Simulation summary

amorphous indium-zinc oxide (1:5 In:Zn), O atom (neighbours Zn at 1.95 Å (which has 4 O), Zn at 1.96 Å (4 O), Zn at 2.15 Å (4 O), In at 2.18 Å (6 O); 2.9 Å from the defect) at an O vacancy holding one H (charge +1; as H on metal; the missing O was bonded to 2 In and 2 Zn; nearest metals Zn at 2.0 Å, Zn at 2.0 Å, In at 2.2 Å, In at 2.9 Å and Zn at 3.2 Å)
functional: r2SCAN meta-GGA
remark: such values missed their lab check; a learned potential made the glass; the sign means little, as η is near 1
¹⁷O quadrupolar coupling constant C_Q: 1.55 MHz
electric field gradient asymmetry parameter: 0.77

amorphous 1:3:6 indium-gallium-zinc oxide, Ga atom (bonded to 4 O; 3.26 Å from the defect) at interstitial H (charge +1; as a hydroxyl; nearest metals Ga at 2.4 Å, Zn at 2.6 Å, Zn at 2.6 Å, Ga at 2.8 Å and Zn at 3.1 Å)
functional: r2SCAN meta-GGA
remark: not checked against measurements; a learned potential made the glass; without the cell's charged background, about 0.2 eV higher per unit of positive charge; with the core hole its sign may differ
initial-state Ga 1s binding energy relative to the average for gallium in the defect-free film: 0.45 eV
initial-state ΔBE(Ga 1s) vs. the same atom without the defect: 0.02 eV

clean amorphous Al$_2$O$_3$ surface, etch step CCl4(g) → CCl3 (near the surface, with no covalent bond to it) + Cl (on 1 Al), with the surface's Al-O formed, where the CCl3 is held as a cation (CCl4 breaking its C-Cl bond), supercell cross-section 1.11 nm²
functional: r²SCAN+rVV10
remark: one patch of a glass that a learned potential made
scissile Cl–C bond length in the transition structure: 2.55 angstrom

amorphous In-Ga-Zn oxide (In:Ga:Zn = 5:1:3), O atom (bonded to 2 In and 2 Zn; 2.84 Å from the defect) at an O vacancy with one H 2.5 Å away (charge -1; as H on metal; the missing O was bonded to 3 In and 1 Zn; the metals nearest to the vacant site are In at 1.6 Å, In at 1.8 Å, Zn at 2.7 Å, In at 2.7 Å and In at 3.3 Å)
functional: r2SCAN meta-GGA
remark: not checked against measurements; a learned potential made the glass; metals trap two of the electrons, and in HSE06 such forms are almost never as stable as charge +1; without the cell's charged background, about 0.2 eV higher per unit of positive charge; with the core hole its sign may differ
initial-state O 1s binding energy relative to the average for oxygen in the defect-free film: -0.17 eV
initial-state ΔBE(O 1s) vs. the same atom without the defect: -0.03 eV

amorphous 3:1:2 indium-gallium-zinc oxide, Ga atom (bonded to 4 O; to 5 O without the defect; 2.18 Å from the defect) at an O vacancy with one H 2.8 Å away (charge -1; as H on metal; the missing O was bonded to 2 In, 1 Ga and 1 Zn; the metals nearest to the vacant site are In at 1.5 Å, In at 2.1 Å, Zn at 2.2 Å, Ga at 2.2 Å and Ga at 3.4 Å)
functional: r2SCAN meta-GGA
remark: such values missed their lab check; a learned potential made the glass; metals trap two of the electrons, and in HSE06 such forms are almost never as stable as charge +1
C_Q (e²qQ/h) of ⁷¹Ga: 13.2 MHz
electric field gradient asymmetry parameter: 0.17

sinoite (Si$_2$N$_2$O), N$_{O}$ center, spin magnetic moments of 2 and 1 μB in charge states +1 and 0, respectively, metastable in charge state 0
functional: DD-r²SCAN
remark: the carrier changes its orbital on the way; from an extrapolated curve; such barriers missed their lab check, and real ones can be far lower
classical hole-capture energy barrier from the crossing of the configuration-coordinate curves, initial charge 0: 0.00 eV

baddeleyite-type HfO$_2$, V$_{O}$-Nb$_{Hf}$, defect charge -2, S = 1/2, O position (4 × Hf, d$_{avg}$ = 2.20 Å), ~C1 point symmetry
functional: PBEsol on HSE06 geometries
summed spin population Σρ(Hf): 0.11 electrons
summed spin population Σρ(Nb): 0.65 electrons
summed spin population Σρ(O): 0.24 electrons

amorphous indium-gallium oxide (1:2 In:Ga), O atom (bonded to 1 In and 2 Ga; 3.61 Å from the defect) at interstitial H (charge +1; as a hydroxyl; nearest metals Ga at 2.3 Å, Ga at 2.4 Å, In at 2.8 Å, Ga at 3.0 Å and Ga at 3.0 Å)
functional: LAK on r²SCAN geometries
remark: such values missed their lab check; a learned potential made the glass
¹⁷O quadrupolar coupling constant C_Q: 5.30 MHz

near-interface V_O plus H for Al$_2$O$_3$ on In-terminated InAs(001), 0.4 Å into the amorphous Al2O3 from interface 1, the upper cation-terminated (001) face of InAs against Al2O3
functional: HSE06 hybrid DFT
remark: one site in one model; includes a wider rearrangement of the stack; a lower structure may be missing; not checked against measurements
BE w.r.t. free H atom (positive = bound, midgap E$_F$ in InAs): 2.34 eV
binding energy with respect to free atomic hydrogen for a Fermi level at the InAs conduction-band edge (positive means favourable): 2.46 eV

pristine (10$\bar{1}$0)-oriented slab of wurtzite-phase ZnO, surface O atom (bonded to 4 Zn; 0.2 Å below the adsorbate-free surface's top heavy atom) beside reacted SiH2I2 (split into H2ISi (on O and Zn) and I (on Zn)), areal coverage of 0.75 per square nanometer
functional: r²SCAN+rVV10
remark: other products may be lower
shortest O–Zn bond: 1.91 angstrom
longest O–Zn bond length: 2.10 angstrom

interstitial O near the interface of Al2O3 on cation-terminated In0.5Ga0.5As(001), 6.0 Å into the In0.5Ga0.5As from interface 2, the lower cation-terminated (001) face of In0.5Ga0.5As against Al2O3, bonded to 1 As + 1 Ga + 1 In at charge +2, bonded to 2 Ga + 2 In at charge -2, Fermi level at the VBM of In0.5Ga0.5As, against O2 molecules
functional: HISS
remark: one site in one model; its depth differs with its charge; not checked against measurements
formation energy of the defect with charge q = +2: -1.59 eV
formation energy of the defect with charge q = +1: -1.22 eV
formation energy of the defect with charge q = -2: 1.40 eV

surface step CH$_3$N(CH$_2$)CH$_2$* → CH$_2$NCH$_2$* + CH$_3$* on aluminum/copper-terminated η2-CuAl(001), cell axes b < c < a
functional: rev-vdW-DF2
remark: a stray imaginary mode, so a lower structure may lie near
N-C bond length in the transition state (breaking bond): 2.26 angstrom
TS imaginary mode frequency with a frozen slab (absolute value): 344 1/cm
net QTAIM charge on the adsorbate in the transition state: -1.63 e
zero-point energy correction to the forward activation energy: -0.16 eV

V_Ga–3H near the a-SiO$_2$/a-InGaZnO$_4$ interface, 2.6 Å deep in a-InGaZnO$_4$, measured from interface 1
functional: HSE06 hybrid DFT
remark: one site in one model
net magnetic moment (spin only) in charge state 0: 0.00 Bohr magnetons

a shorted capacitor of wurtzite Al0.67Sc0.33N (0001) on Pt(111) and under W(110), 8 cation planes thick, ordered alloy with zigzag chains of the rarer cation, fcc Pt and bcc W strained to fit the film, abrupt single-domain model, polarized toward the top interface
functional: r²SCAN+rVV10
remark: not checked against measurements; an electrode reconstructed
internal electric field along the film normal (positive along the polarization): -2.1 MV/cm

HfF$_4$ ($\bar{1}$11) surface, reaction Hf* + 4 F* + 2 C2H6(g) → Hf vacancy + HfF2(C2H5)2(g) + 2 HF(g) at a top Hf atom (originally bonded to 6 F), 1.78 nm^2 surface supercell
functional: rev-vdW-DF2//r²SCAN+rVV10
remark: r2SCAN+rVV10 missed its lab check on which materials etch
overall reaction energy, normalized per atom removed: 7.06 eV

a-HfSiO$_4$, reaction Si-O + HBr → Si-Br + H-O of one molecule with one Si-O bond, in the product state after cleavage of one typical Si–O bond (length 1.62 Å, Si–O–Si angle 138°, Si center bound to 4 O, departing O to 2 Si)
functional: r²SCAN+rVV10
remark: a learned potential made the glass; other bonds change too
distance of the departing oxygen atom from the attacked silicon atom: 3.48 angstrom
d(Si–Br) between the attacked atom and the Br from the molecule: 2.20 angstrom
separation between the incoming molecule's Br and the transferred H: 2.53 angstrom
d(O_leaving–H_transferred): 0.97 angstrom

Mg substituting for Al at the Σ3 (111)[1-10] symmetric tilt grain boundary in CsCl-type NiAl, 1.76 solute atoms per nm²
functional: r2SCAN meta-GGA
remark: not checked against measurements
energy of segregation from the same kind of site in bulk NiAl to the most stable site (negative if bound): -0.33 eV

[Hf(C$_5$HF$_6$O$_2$)(OH)$_3$(H$_2$O)](aq), distorted octahedral, singlet, ligand bound by 2 carbonyl O; ligand, in any protonation state: hexafluoroacetylacetonate
functional: ωB97M-V/SMD//B3LYP-D4 with no outer waters
lowest Wiberg bond order from Hf to the ligand's carbonyl O: 0.35
highest Wiberg bond order from Hf to the ligand's carbonyl O: 0.39
lowest Hf–OH Wiberg bond index: 0.85
largest Hf–O(hydroxo) Wiberg bond index: 0.88
Wiberg bond index for Hf–O(aqua): 0.29

CoSi (No. 198), V_Co–H complex
functional: r2SCAN meta-GGA
remark: not checked against measurements
log10 of the vacancy concentration per host atom required to trap 50% of the H at 100 °C: -4.3
log10 of the vacancy concentration per host atom required to trap 50% of the H at 400 °C: -2.8
log10 of the vacancy concentration per host atom required to trap 50% of the H at 800 °C: -2.1

N(CH3)2 adsorbed on Al-terminated γ-TiAl(110) precovered with 17.5 Al per nm², cell cross-section 1.37 nm^2
functional: rev-vdW-DF2
remark: this method missed its lab check on clean surfaces
formation energy referenced to gas-phase CH$_4$, NH$_3$ and H$_2$: 0.48 eV
shift in adsorption energy vs. the clean surface (positive if weaker): -0.43 eV

amorphous InGaZnO4 of low density (5.53 g/cm³), Ga atom (bonded to 4 O; 3.96 Å from the defect) at an O vacancy holding two H (charge 0; as two H on metals; the missing O was bonded to 3 In and 1 Ga; nearest metals Ga at 1.9 Å, In at 2.3 Å, In at 2.4 Å, In at 2.8 Å and Zn at 3.3 Å)
functional: LAK on r²SCAN geometries
remark: such values missed their lab check; a learned potential made the glass; includes a lasting rearrangement of the glass
C_Q (e²qQ/h) of ⁷¹Ga: 10.9 MHz

aqueous conversion of [Mo(C2H4NO2)(OH)3(H2O)] (octahedral, triplet, ligand bound by 1 amine N and 1 carboxyl O) to [MoO(C2H4NO2)(OH)(H2O)2] (octahedral, singlet, ligand bound by 1 amine N and 1 carboxyl O), balanced by liquid water; ligand, in any protonation state: glycinate
functional: ωB97M-V/SMD//B3LYP-D4 with 12 explicit outer waters and a learned potential's vibrations
remark: not checked against measurements; unsure by about 10 kJ/mol
ΔG°(25 °C): 5.0 kJ mol⁻¹

V_O + 2 H near the a-Al$_2$O$_3$/a-InGa$_3$Zn$_2$O$_8$ interface, 0.7 Å deep in a-Al$_2$O$_3$, measured from interface 1
functional: HSE06 hybrid DFT
remark: one site in one model; includes a wider rearrangement of the stack; an unsure charge correction; a lower structure may be missing; the passivant doesn't stay bonded at the defect; a nearby site is lower; a lower state of another sort isn't counted; not checked against measurements
dissociation energy into 2 separate interstitial H atoms 4.1 Å into amorphous Al$_2$O$_3$ (positive if bound), Fermi level at the valence band maximum of amorphous InGa$_3$Zn$_2$O$_8$: 0.11 eV
binding energy (positive if bound) relative to 2 separate atoms of interstitial H 4.1 Å into the amorphous Al$_2$O$_3$, Fermi level at mid-gap of amorphous InGa$_3$Zn$_2$O$_8$: 0.11 eV
BE (positive if bound) vs. 2 separate interstitial H 4.1 Å into a-Al$_2$O$_3$, E$_F$ set at the a-InGa$_3$Zn$_2$O$_8$ CBM: 0.11 eV

SiH$_2$I$_2$* → SiH$_2$I* + I* elementary reaction on Si-terminated IrSi ((011) facet, axes b < a < c) with an Cl precoverage of 8.9 per nm², cell cross-section 1.57 nm^2
functional: r²SCAN+rVV10//rev-vdW-DF2
remark: the same calculation in rev-vdW-DF2 missed its lab check on clean surfaces' barriers; it may split as it lands; DFT didn't follow the whole path
activation energy (E$_a$) relative to the adsorbed reactant state: 0.57 eV

β-Si$_3$N$_4$(0001) surface with 6.0 NH$_2$/nm² and 6.0 NH/nm², reaction N-H* + AlHMe2 → N-AlMe2* + H2 (first ligand exchange), slab area 1.50 nm² per cell
functional: HSE06-D3(BJ)//r²SCAN+rVV10 with a ωB97M-V cluster correction
remark: r2SCAN+rVV10 missed its lab check on barriers
forward barrier from the adsorbed state: 1.36 eV
energy of the activated complex with the isolated reactants taken as zero: -0.27 eV
ΔE‡_rev (adsorbed products → TS): 0.95 eV

x = 1.75 composition of a-SiOₓ modeled by Si$_{40}$O$_{70}$, reaction Si-Si + NH3 → Si-NH2 + H-Si of one molecule with one Si-Si bond, one bond selected for low TS energy, r = 2.37 Å, CN(attacked Si) = 3 O + 1 Si, CN(leaving Si) = 3 O + 1 Si, angles to the bond at the leaving atom 107°, 110° and 112°
functional: rev-vdW-DF2 on r²SCAN+rVV10 geometries
remark: the same calculation in r2SCAN+rVV10 missed its lab check on reaction energies; the glass is a bond-switching model
ΔE$_{rxn}$ (vs. free molecule + empty glass, negative = favourable): -0.49 eV

Cl-covered Si$_{0.5}$Ge$_{0.5}$(100) surface (2×1, 1 Cl on each dimer atom), etch step H(g) → H (on the site's neighbour Si), with none of the surface's bonds parted (the first reaction of H• near the Si-Si back bond of (*Si)2SiCl2; once the site has reacted with 1 Cl2), near the site: one Si that starts bonded to Si at 2.33, Si at 2.35, Si at 2.35 and Ge at 2.41 Å, 1.22 nm² cell
functional: transition-state theory on HSE06-D3(BJ)//r²SCAN+rVV10 with a CCSD(T) cluster correction
remark: this method missed its lab check on barriers; another bond may react more easily; includes the strain of a crowded layer; one random arrangement of the alloy; semilocal DFT tends to lower or remove radicals' barriers; the saddle may be that of another motion
log10 of the rate of passage through the TS in s⁻¹ per free site from the gas-phase reactant at 1 Torr and 25 °C: 2.6
log10 of the rate of passage through the TS in s⁻¹ per free site from the gas-phase reactant at 1 Torr and 250 °C: 3.7
log10 of the rate of passage through the TS in s⁻¹ per free site from the gas-phase reactant at 1 Torr and 600 °C: 4.4

TiC (No. 225), V_Ti–He complex, V_Ti-trapped He, 5 Ti/14 C coordination, host C relaxed away from lattice sites, V_Ti formation counted, referenced to He(g) and pure Ti
functional: r²SCAN+rVV10 on rescaled r²SCAN geometries
remark: not checked against measurements
solution energy without ZPE correction: 8.35 eV
solution energy E$_{sol}$ with r²SCAN ZPE: 8.41 eV

free-standing monolayer h-BN with a Stone-Wales defect and one adsorbed V atom, adsorbed state reached from the upper face, periodic substrate layer of 72 atoms
functional: r²SCAN+rVV10
remark: the atom heals the defect
highest occupied level relative to vacuum on the atom side: -4.38 eV
LUMO energy relative to the vacuum level on the atom's side: -3.05 eV

GaN, V$_{N}$-Sn$_{Ga}$, charge +1, spin 1/2, about C1 symmetry, nucleus: N with 3 Ga at 1.95 Å and 1 Sn at 2.10 Å, 5.05 Å from the atom with the most spin
functional: PBEsol on HSE06 geometries
¹⁴N isotropic hyperfine coupling constant: 24.7 MHz
¹⁴N anisotropic hyperfine constant b (A∥ = a + 2b): 1.98 MHz
¹⁴N quadrupole coupling constant e²qQ/h: 0.66 MHz
N↑ − N↓ in the atom's Voronoi cell: 0.047 electrons

subsurface interstitial O under the Co/Si-terminated CoSi2(110) surface, the most weakly bound atom of an adsorbed layer of 9.9 O atoms/nm² (8 per cell), with the others left on the surface, most stable site 2.15 to 4.3 Å deep
functional: rev-vdW-DF2
lowest of the three O normal-mode frequencies in a rigid host: 217 1/cm
second lowest of the three O normal-mode frequencies in a rigid host: 619 1/cm
frozen-host frequency of the hardest of the three vibrational modes of the oxygen atom: 691 1/cm

Ge, P$_{Ge}$-C$_{Ge}$, net magnetization 0 μB (q = +1), 1 μB (q = 0)
functional: HISS
remark: a lower electronic state was found; the pair isn't bound at some charges; such values missed their lab check
Franck–Condon shift d$_{FC}$ in charge state +1, from the geometry of charge state 0: 0.91 eV